{"formula": "trigonal Al5InP2As4", "sg": "P3m1", "case": "at 2 GPa", "xc": "DD-RSH-CAM", "theoretical bandgap [eV]": 1.3}
{"formula": "monoclinic HgIn4Te3", "sg": "P2/c", "xc": "r2SCAN", "volume [Å³ per atom]": 30}
{"formula": "orthorhombic InMg3Te4", "sg": "Cmmm", "xc": "PBEsol+SOC", "electronic density of states near the Fermi level (within about 0.2 eV) [states/eV per atom]": 0.180}
{"formula": "tetragonal Be2Pb3S5", "sg": "I4/mmm", "xc": "HISS+SOC", "theoretical bandgap [eV]": 0.5}